Si₃₀B₈O₇₂ glass (a borosilicate with cation ratio B:Si = 4:15), reaction Si-O + H2O → Si-OH + H-O of one molecule with one Si-O bond, search over bonds of this kind, lowest result by PBE0-D3(BJ) on r2SCAN+rVV10 geometries (remark: the same calculation in r2SCAN+rVV10 missed its lab check on reaction energies; the glass is a bond-switching model) → reaction energy (from the free gas and the empty glass, negative if favourable) -0.75 eV
loss of one H atom from adsorbed CH₃CHNHCH₃ to the Ru(0001) surface, leaving CH₃CNHCH₃* and H* by rev-vdW-DF2 (remark: not checked against measurements) → reaction energy (each species adsorbed separately) -0.29 eV
reaction Si(CH3)3(N(C(CH3)(NCH3))(CH3))* → Si(CH3)2(N(C(CH3)(NCH3))(CH3))* + CH3* on Cu(111) by rev-vdW-DF2 (remark: not checked against measurements) → reaction energy (each species adsorbed separately) 0.25 eV
the reaction CH3CHCH2* → CH3CHCH* + H* on Al/Co-terminated CoAl(110) by optB88-vdW//rev-vdW-DF2 (remark: not checked against measurements) → reaction energy (each species adsorbed separately) -0.21 eV
the reaction RhF6* + H* → RhF5* + HF* on Al/Rh-terminated RhAl(110) by rev-vdW-DF2 (remark: this method puts whole depositions too far uphill) → reaction energy (each species adsorbed separately) -2.22 eV
OH-terminated amorphous HfO₂ (6.7 OH nm⁻²), reaction [C6H5N]H* + HfCp(NMe2)3 → [C6H5N]Hf(C5H5)(NMe2)2* + HNMe2 (HfCp(NMe2)3 = (cyclopentadienyl)tris(dimethylamido)hafnium) at a full inhibitor layer of aniline (bound by aniline + OH* → C6H6N* + H2O; 4.2 per nm²), less one molecule per cell,, supercell area of 1.19 nm² by optB88-vdW//r2SCAN+rVV10 (remark: not checked against measurements; one patch of a glass that a learned potential made) → reaction energy (from the separated reactants to the adsorbed products) 0.42 eV
the reaction SiClF* → SiCl* + F* on Si-terminated C49-TiSi2(021) (axes a < c < b) by r2SCAN+rVV10//rev-vdW-DF2 (remark: not checked against measurements) → reaction energy (each species adsorbed separately) -0.17 eV
Si(001)-2×1:H (otherwise fully H-covered) at −1.5% in-plane strain, reaction Cl* + H* → HCl(g) (recombinative desorption) with one atom from each of two neighbouring top atoms that aren't dimerised (SiH-Cl and SiH-H), surface supercell of 2.29 nm² by rev-vdW-DF2//r2SCAN+rVV10 (remark: not checked against measurements) → reaction energy (to the separated products) 0.85 eV, reaction energy (to the adsorbed products, before desorption) 0.73 eV, desorption energy of the gaseous product 0.12 eV
clean (0001) surface of cobalt, reaction Ru(C6H6)(chd) → C12H13Ru* + H* (by C-H scission; Ru(C6H6)(chd) = (benzene)(1,3-cyclohexadiene)ruthenium), supercell area of 0.84 nm² by optB88-vdW//r2SCAN+rVV10 (remark: not checked against measurements) → reaction energy (from the separated reactants to the adsorbed products) -1.18 eV
decomposition of chemisorbed or physisorbed CH₃N(CH)CH₂ to surface-bound CH₃N(CH)CH and H on Al/Ir-terminated IrAl(110) by RPBE//rev-vdW-DF2 (remark: not checked against measurements) → reaction energy (each species adsorbed separately) -0.18 eV
OH-terminated amorphous SiO₂ (4.1 OH nm⁻²), reaction O-[C3H9Si]* + MoF6 → O-MoF5* + [C3H9Si]F at a full inhibitor layer of (dimethylamino)trimethylsilane (bound by SiMe3(NMe2) + H* → SiC3H9* + C2H7N; 2.8 per nm²), less one molecule per cell,, supercell area of 1.45 nm² by rev-vdW-DF2//r2SCAN+rVV10 (remark: not checked against measurements; one patch of a glass that a learned potential made; the slab has a lower form) → reaction energy (from the separated reactants to the adsorbed products) -0.25 eV
clean (110) surface of molybdenum, reaction SiMe3(NHSiMe3) → C6H18NSi2* + H* (by C-H scission; SiMe3(NHSiMe3) = hexamethyldisilazane), supercell area of 1.12 nm² by r2SCAN+rVV10 (remark: not checked against measurements) → reaction energy (from the separated reactants to the adsorbed products, with the surface annealed) -2.24 eV
a-Si₃N₄ with 4.3 NH₂/nm² and 4.3 NH/nm², reaction [C2H2N3]* + MoCl5 → Cl* + [C2H2N3]MoCl4 at a full inhibitor layer of 1,2,4-triazole (bound by triazole + NH2* → C2H2N3* + NH3; 3.4 per nm²), supercell area of 1.16 nm² by HSE06-D3(BJ)//r2SCAN+rVV10 (remark: not checked against measurements; its edge-sharing tetrahedra may be unusually reactive; one patch of a glass that a learned potential made; the slab has a lower form) → reaction energy (from the separated reactants to the adsorbed products) -0.71 eV, reaction energy (from the separated reactants to the separated products) 0.23 eV
the reaction CNH* → NH* + C* on Al-terminated γ-TiAl(110) by rev-vdW-DF2 (remark: not checked against measurements) → reaction energy (each species adsorbed separately) -0.99 eV
elementary step CH₂CHCHCH* + * → CHCHCHCH* + H* on tetragonal MoSi₂(112) with Si termination by RPBE//rev-vdW-DF2 (remark: not checked against measurements) → reaction energy (each species adsorbed separately) 0.37 eV
cyclo[CH(O)CHCHCHCH]* → CHCHCHCHCHO* on Ir(111) by rev-vdW-DF2 (remark: not checked against measurements) → reaction energy (each species adsorbed separately) -0.13 eV